reaction Si(CH3)(OC(CF3)(CHC(CF3)(O)))* → hfac* + SiCH3* on Ru(0001), hfac: hexafluoroacetylacetonate / harmonic transition-state theory on optB88-vdW//rev-vdW-DF2 (remark: the same calculation in rev-vdW-DF2 missed its lab check on barriers) / log10 of the forward rate constant in s⁻¹ (200 °C): 9.7 / log10 of the forward rate constant in s⁻¹ (300 °C): 10.3 / log10 of the forward rate constant in s⁻¹ (400 °C): 10.6 / log10 of the backward rate constant in s⁻¹ (300 °C, per site at unit coverages): 10.0
N dopant on the O site at the 180° (010) domain wall in orthorhombic Pca2_1 Hf0.5Zr0.5O2, with the tetragonal pattern kept and the polar layers in register, cations ordered in planes that alternate along c, at -2% biaxial strain across the polar axis, charge -1, defect at (0.25, 0.75, 0.25) of the non-polar parent's cell, 3-fold O site, one defect per 53 Å² of wall / r²SCAN+rVV10 (remark: not checked against measurements; the periodic cell distorts the wall's potential step; a lower state, in which the wall leaves or distant rows reverse, isn't counted; uncorrected for its images' field, which can attract the wall) / binding energy to the wall (positive if they attract): 0.430 eV
wurtzite GaN (P63mc), Ni on Ga's site, charge 0, spin 3/2, about C3v symmetry, nucleus: Ga with 4 N at 1.95 Å, 5.18 Å from the atom with the most spin / DD-PBE0 on HSE06 geometries / quadrupole coupling eQVzz/h of ⁶⁹Ga: 1.75 MHz / net spin on the atom (in its Voronoi cell): -0.001 electrons
elementary step SiCH3* + H* → CH4* + Si* on tetragonal WSi2(112) with Si termination / harmonic transition-state theory on r²SCAN+rVV10//rev-vdW-DF2 (remark: the same calculation in rev-vdW-DF2 missed its lab check on barriers) / log10 of the forward rate constant in s⁻¹ (200 °C, per site at unit coverages): -12.7 / log10 of the forward rate constant in s⁻¹ (300 °C, per site at unit coverages): -8.1 / log10 of the forward rate constant in s⁻¹ (400 °C, per site at unit coverages): -4.9 / log10 of the backward rate constant in s⁻¹ (300 °C, per site at unit coverages): -4.8
HfO2(-111) (monoclinic, fluorinated surface, 18.3 F/nm²), reaction Hf(CH3COO)2* + 2 F* → Hf vacancy + HfF2(CH3COO)2(g) at a top Hf atom (originally bonded to already come out onto the surface, 6.3 Å from its site, and has 6 F), rebuilt surface, 1.31 nm² simulation cell / rev-vdW-DF2//r²SCAN+rVV10 (remark: not checked against measurements; crowded by its periodic images; the surface has many rebuilt forms, and lower ones may exist; the surface is metastable, as it has a lower form) / desorption energy of the etch product: 2.99 eV
the gas-phase dissociative electron attachment e⁻ + HO2 → O2⁻ + H, parent molecule: hydroperoxyl radical / CCSD(T)//ωB97X-D3(BJ) (remark: not checked against measurements) / thermochemical threshold energy at 0 K: 1.65 eV
half-monolayer (2×1) phase of O in triply coordinated sites on Mo(110), surface Mo atom (bonded to 2 O and 10 Mo, and to O of the adsorbate; 1.1 Å below the adsorbate-free surface's top heavy atom; Mo-O 2.04 to 2.07 Å, Mo-Mo 2.60 to 3.16 Å, Mo-adsorbate O 2.34 Å; one of 2 alike) beside reacted hexafluoroacetylacetone (enol) (split into C5HF6O2 (on Mo) and H (on O)), adsorbed at an areal density of 0.89/nm² / PBEsol ΔSCF on r²SCAN+rVV10 geometries (remark: its lab check passed, but had no case like this; other products may be lower) / core-level Mo 3d5/2 binding energy (from the Fermi level, calibrated to one measured line): 228.24 eV / core-level Mo 3d5/2 binding-energy shift (relative to the substrate's own line): 0.34 eV
clean α-Al2O3(0001) surface, ordered monolayer of the phosphonic acid C18H39O3P (R-PO(OH)2 → RPO3H* + H*, R = octadecyl, H* on a surface anion) / optB88-vdW on rev-vdW-DF2 geometries (remark: not checked against measurements; a small difference, which magnifies errors; at one density or more, protons moved, so the layer isn't quite the equation's product; at one density or more, includes a rearrangement of the surface) / reaction energy per added molecule (on going from 2.56 to 3.41 per nm², negative if favourable): -3.8 eV / reaction energy per added molecule (on going from 3.41 to 5.11 per nm², negative if favourable): -5.2 eV
pristine Pt(111), reaction Mo(PhEt)2 → Mo(PhEt)* + PhEt* (Mo(PhEt)2 = bis(ethylbenzene)molybdenum), 1.07 nm² periodic slab, gas held at 10 Pa / transition-state theory on rev-vdW-DF2//r²SCAN+rVV10 (remark: this method missed its lab check on sticking probabilities; a by-product's leaving isn't counted; a structure isn't fully relaxed; crowded by its periodic images; from a constrained structure, not a true saddle; its electronic state is in doubt; the adsorbed molecule has a nearly broken bond; with estimated vibrations) / log10 of the net rate per site in s⁻¹, ignoring competing reactions (150 °C): 4.2 / log10 of the net rate per site in s⁻¹, ignoring competing reactions (250 °C): 4.1 / log10 of the net rate per site in s⁻¹, ignoring competing reactions (350 °C): 4.1 / log10 of the net rate per site in s⁻¹, ignoring competing reactions (450 °C): 4.0
a Ga dangling bond (backed by three N) near the interface of Si3N4 on the polar faces of GaN, 0.6 Å into the GaN from interface 1, the Ga face, (0001), of GaN against Si3N4 / HSE06 (remark: one site in one model; a metastable level; this method failed its lab check on Si and SiC) / transition level above valence band of GaN (+1/0): 2.65 eV / transition level below conduction band of GaN (+1/0): 0.56 eV / transition level above valence band of amorphous Si3N4 (+1/0): 2.12 eV / transition level below conduction band of amorphous Si3N4 (+1/0): 2.33 eV
Co(CO)2* → Co(CO)* + CO* on Si-terminated CoSi2(111) / rev-vdW-DF2 (remark: this method puts whole depositions too far uphill) / reaction energy (each species adsorbed separately): -0.40 eV
W (Im-3m), randomly placed interstitial C atoms, 3.0 per 100 lattice sites, atoms at rest, averaged over directions / r²SCAN + Kubo-Greenwood on PBEsol geometries (remark: not checked against measurements; spin-orbit coupling, which is left out, would probably raise it) / residual resistivity: 21.2 μΩ cm / residual resistivity per defect concentration: 7.1 μΩ cm per % of sites
single gas-phase pair of neutral P and Te atoms, pair energy minus the sum of the isolated-atom energies, lowest state found / scalar-relativistic LDA (remark: not checked against measurements) / interaction energy (2 Å apart): -3.566 eV / interaction energy (2.2 Å apart): -4.392 eV
a-InGaO (In:Ga = 3:1), In atom (bonded to 6 O; 2.93 Å from the defect) at interstitial H (charge -1; as a hydroxyl; nearest metals In at 2.7 Å, In at 2.7 Å, In at 2.7 Å, In at 2.8 Å and In at 2.9 Å) / HSE06 on r²SCAN geometries (remark: such values missed their lab check, which had only other elements; a learned potential made the glass; it may ionize in a larger cell; metals trap two of the electrons, and in HSE06 such forms are almost never as stable as charge +1) / quadrupole coupling C_Q of ¹¹⁵In: -215 MHz
a-SiO2 slab with 4.1 surface OH per nm², inhibitor layer of imidazole (bound by imidazole → imidazole*), 1.45 nm² surface unit cell / ωB97M-V//r²SCAN+rVV10 (remark: r2SCAN+rVV10 missed its lab check on layers' densities and losses; one patch of a glass that a learned potential made; the slab has a lower form; this layer may not form) / saturation coverage (until sites run out or further molecules gain over 0.5 eV less than the first): 4.8 molecules per nm²
iPrOH adsorbed on bare Cu2O(111), coverage 0.81 per nm², intact / r²SCAN+rVV10 / adsorption energy (negative if bound): -1.41 eV
gaseous Zr(NH2)(NMe2), name: amido(dimethylamido)zirconium / PBE0-D3(BJ)//ωB97X-D3(BJ) (remark: not checked against measurements) / anion vertical detachment energy: 0.40 eV
the reaction Mo((CH3)3CN)2(N(CH3)2)2* → Mo((CH3)3CN)2(N(CH3)2)* + N(CH3)2* on Mo/N-terminated β-Mo2N(001) / RPBE//rev-vdW-DF2 (remark: the program warned about an electronic state) / activation barrier from the adsorbed reactant: 0.58 eV / energy of the transition state relative to the gas-phase reactant: -0.28 eV
gaseous CoH(CO)4, name: tetracarbonylhydridocobalt / ωB97M-V//ωB97X-D3(BJ) (remark: not checked against measurements; far from the other functionals; the double hybrid and the other functionals disagree) / adiabatic ionization energy: 7.66 eV
Si–N bond cleavage in SiH2(NH2)–NHSiH3 (cluster model of H-rich nitride or polysilazane) by HF in aqueous solution, 1 M etchant, 3 more waters treated explicitly, associative channel, distinct from the lowest-lying path found / ωB97M-V/SMD//B3LYP-D4 (remark: this method missed its lab check; ωB97M-V's Si-N barriers are far below those from measured etch rates) / Gibbs energy barrier at 25 °C (largest rise from the reactants or any minimum reached first): 75.9 kJ/mol
cubic Y2O3, missing Y atom (v_Y), charge 0, spin 1/2, on the Y site with 6 O at a mean 2.28 Å, about C2 symmetry, nucleus: Y with 6 O at 2.19 to 2.61 Å, 2.61 Å from the atom with the most spin, mean of 2 alike / DD-PBE0 on HSE06 geometries (remark: the isotropic part lacks core polarization) / isotropic ⁸⁹Y hyperfine coupling a: 1.35 MHz / axial ⁸⁹Y hyperfine coupling b (A∥ = a + 2b): -0.21 MHz
single gas-phase pair of neutral N and Ge atoms, pair energy minus the sum of the isolated-atom energies, lowest state found / scalar-relativistic LDA (remark: not checked against measurements) / interaction energy (1.5 Å apart): -4.552 eV
oxygen vacancy near the a-HfO2/a-InGaZn4O7 interface, 1.8 Å into the amorphous InGaZn4O7 from interface 1, total charge 0, reaction: the O vacancy + H2 → 2 H on its cations / r²SCAN+rVV10 (remark: one path at one site in one model; not checked against measurements) / energy of the final state relative to the neutral site alone and H2 in the gas: 0.19 eV
freestanding ZrO2 membrane with (110) faces and 3 cation layers, derived from the centrosymmetric Pbcn polymorph, indices defined for lattice constants 5.0, 5.6, 5.2 Å, nothing adsorbed / LDA on r²SCAN+rVV10 geometries (remark: not checked against measurements) / energy of the crystal that it was cut from relative to the bulk monoclinic (P21/c) phase: 198.1 meV per cation